Calculated properties

[r2SCAN] PbTa2Se4 in Imm2: formation enthalpy = -0.82 eV/atom
[r2SCAN] VNiSn in P63/mmc: formation enthalpy = -0.19 eV/atom
[HSE06+D3] MoS2 in P63/mmc: formation enthalpy = -0.97 eV/atom; vs expt.: formation enthalpy -276.1 kJ/mol (molybdenite, C7, 298.15 K)
[r2SCAN] phenakite-type lithium selenate: formation enthalpy = -1.57 eV/atom; vs expt.: formation enthalpy -1127.7 kJ/mol (single crystal, 298.15 K, solution calorimetry)
[r²SCAN+rVV10] GeAsSe in Pnna: formation enthalpy = -0.20 eV/atom
[r²SCAN+rVV10] distrontium cuprate in Immm: formation enthalpy = -2.38 eV/atom
[r²SCAN+rVV10] Ag2SrSnSe4 in I222: formation enthalpy = -0.80 eV/atom
[HSE06+D3] zirconium tetrabromide in P2/c: formation enthalpy = -1.51 eV/atom; vs expt.: ZrBr4 (cubic, Pa-3): formation enthalpy -760.7 kJ/mol, or -1.577 eV/atom (298 K)
[vdW-DF3-opt2] SnAsTe in P-3m1: formation enthalpy = -0.13 eV/atom
[HSE06+D3] NaTaTe2 in P63/mmc: formation enthalpy = -0.69 eV/atom
[PBEsol] Mg4CuTl5 in P4/m: formation enthalpy = -0.01 eV/atom
[r2SCAN] LiRh2In in Fm-3m: formation enthalpy = -0.34 eV/atom
[r2SCAN] Sr2Mg2Rh in P4/nmm: formation enthalpy = -0.19 eV/atom
[r2SCAN] SrPtSb in P-6m2: formation enthalpy = -1.08 eV/atom
[r²SCAN+rVV10] Ba2CaLaSb3 in Pnma: formation enthalpy = -1.30 eV/atom
[r²SCAN+rVV10] Ra2Cd6As5 in R-3m: formation enthalpy = -0.55 eV/atom
[r2SCAN] KSm2CuSe4 in Cmcm: formation enthalpy = -1.77 eV/atom
[r2SCAN] LiScO2 in I41/amd: formation enthalpy = -3.25 eV/atom
[r²SCAN+rVV10] C49 hafnium disilicide in Cmcm: formation enthalpy = -0.59 eV/atom
[r2SCAN] sodium chlorate in P213: formation enthalpy = -0.73 eV/atom; vs expt.: formation enthalpy -365.8 kJ/mol (cubic)
[HSE06] CaZn2P2 in P-3m1: formation enthalpy = -0.81 eV/atom
[rev-vdW-DF2] PbSn2I6 in R-3m: formation enthalpy = -0.56 eV/atom
[PBEsol] AuPbSn in F-43m: formation enthalpy = -0.06 eV/atom
[r2SCAN] BiPdI in P213: formation enthalpy = -0.15 eV/atom